First-principles data

compound; system; functional; remark; photon energy at which the O K-edge absorption cross-section rises to 0.25 Mb (mean of 16 sites, 1 eV broadening, calibrated on the experimental ZnO peak) [eV]; oxygen K-edge X-ray absorption threshold, lowest of 16 sites, taken where the cross section reaches 0.25 Mb with 1 eV broadening and calibration against the measured peak of ZnO [eV]; O K-edge onset (σ = 0.25 Mb, 1 eV broadening, calibrated to expt. ZnO peak, max. of 16 sites) [eV]; spread (1 s.d.) of the X-ray absorption onset at the oxygen K edge among 16 sites [eV]; mean E_onset at the O K edge (3 sites bonded to 1 Ga + 1 Zn, threshold 0.25 Mb, broadening 1 eV, calibrated to expt. ZnO peak) [eV]; mean E_onset at the O K edge (3 sites bonded to 2 In + 1 Zn, threshold 0.25 Mb, broadening 1 eV, calibrated to expt. ZnO peak) [eV]
low-density amorphous structure of InGaZnO₄ at 5.24 grams per cubic centimetre; hydroxyl's O at interstitial H (charge +1); r2SCAN with a full core hole; "such values missed their lab check; a learned potential made the glass; some sites aren't minima in HSE06; some sites include a lasting rearrangement of the glass"; 533.49; 532.68; 533.94; 0.35; 533.79; 533.35